Calculated properties

Crystal, Symmetry, System, Theory, Remark, Result
Hf2CSn, R3m, -, r²SCAN, -, "resistivity times mean free path, ρλ (in the basal plane) 11.29 10⁻¹⁶ Ω m²; resistivity times mean free path, ρλ (along c) 37.67 10⁻¹⁶ Ω m²"
ClCs2I3Zn, "Immm, No. 71", -, GGA-PBEsol, -, hole mass (harmonic mean over directions) 3.845 m_e; shear modulus (Hill average) 4.71 GPa; Young's modulus (Hill average) 12.73 GPa; Poisson's ratio (Hill average) 0.351; longitudinal speed of sound in a polycrystal 2.124 km/s
Ag2KRbTe2, "C2/m, No. 12", -, r²SCAN, -, volume 33 Å³/atom
TiAu4, I4/m, +0.8% biaxial strain in the (110) plane, PET-OMAD-S (machine-learned potential), -, volume 17 Å³/atom
Ga3InP3Sb, "P3m1, No. 156", -, optPBE-vdW, -, elastic constant C44 28.37 GPa; Poisson's ratio (Hill average) 0.258; Vickers hardness (empirical estimate) 5.044 GPa; longitudinal speed of sound in a polycrystal 4.761 km/s; transverse speed of sound in a polycrystal 2.719 km/s; elastic Debye temperature 308.7 K
MnAu2, I4/mmm, -, MACE-MPA-0 (machine-learned potential), -, volume 17 Å³/atom
BiGeLu, "Cmcm, No. 63", -, HSE, -, volume 25 Å³/atom
Si3C, Imm2, -3% biaxial strain in the (001) plane, DFT-LDA, -, volume 14 Å³/atom
Cu2LaMgZn2, "P-3m1, No. 164", on the lattice of MgLaAu2Zn2, HSE, without LO-TO splitting, highest zone-center phonon frequency 199 cm-1
Al3Co2Rh, "Cmmm, No. 65", -, GGA-PBEsol, -, formation energy -0.8 eV/atom
As3B2K6P, "P1, No. 1", -, MACE-MPA-0 (machine-learned potential), -, transverse speed of sound in a polycrystal 1.850 km/s; elastic Debye temperature 197.1 K
AlKS2, "C2/c, No. 15", -, GGA-PBEsol, -, bulk modulus 18 GPa
GeNbTi, "I4/mmm, No. 139", -, SOGGA11, -, volume 17 Å³/atom
NbSc2Zn, "P4/mmm, No. 123", -, r²SCAN, -, density of states within about 0.2 eV of the Fermi level 0.823 states/eV per atom; mean Fermi velocity 3.113 10⁵ m/s
CN2Ti6Zr3, "C2/m, No. 12", -, PET-MAD-S 1.6 (machine-learned potential), without LO-TO splitting, highest zone-center phonon frequency 639 cm-1
Pb9SiSn2, "P3m1, No. 156", -, GGA-PBEsol, -, elastic constant C33 57.49 GPa; elastic constant C44 11.13 GPa; Poisson's ratio (Hill average) 0.345; longitudinal speed of sound in a polycrystal 2.511 km/s; transverse speed of sound in a polycrystal 1.220 km/s; elastic Debye temperature 121.2 K
GeMg2O6Si, "R3, No. 146", -, DFT-LDA, -, hole mass (harmonic mean over directions) 2.076 m_e; shear modulus (Hill average) 118.5 GPa; Young's modulus (Hill average) 297.9 GPa; highest zone-centre vibration of the computed cell 751.4 cm⁻¹; Poisson's ratio (Hill average) 0.257; longitudinal speed of sound in a polycrystal 8.981 km/s
Lu2NbPO8, P-42m, -, HSE, doubtful: the cell and its end members may not have kept one structure, energy of mixing from LuPO4 and LuNbO4 in the P4/nbm structure 27.20 meV/atom
Au2MgSrZn2, "P-3m1, No. 164", -, HSE, -, density of states within about 0.2 eV of the Fermi level 0.370 states/eV per atom
Cl3Cs2Tl, "Immm, No. 71", -0.75% biaxial strain in the (001) plane, PET-OMAD-S+D3(BJ) (machine-learned potential), without LO-TO splitting, highest zone-center phonon frequency 144 cm-1
O12Sc5WY, "P1, No. 1", -, DD-r2SCANH, -, calculated band gap 5.4 eV
CsF3Sr, "R-3c, No. 167", -, r²SCAN, -, calculated smallest direct gap 7.270 eV
CuAu-type CuInS2, -, +3% biaxial strain in the (100) plane, r²SCAN, -, "energy relative to the unstrained cell 15.14 meV/atom; mean in-plane stress, positive in tension 3.724 GPa"
L21 AlCo2Ti, -, "+2% uniaxial strain along [110], other dimensions held", SevenNet-l3i5 (machine-learned potential), -, lowest optical phonon at the zone centre (negative if imaginary) 138.1 cm⁻¹